{"formula": "HgAs2", "sg": "Pna2_1, orthorhombic", "xc": "r²SCAN", "compression modulus [GPa]": 46}
{"formula": "ordered ZnTe0.125Se0.875", "sg": "F-43m, cubic", "xc": "r²SCAN", "compression modulus [GPa]": 63}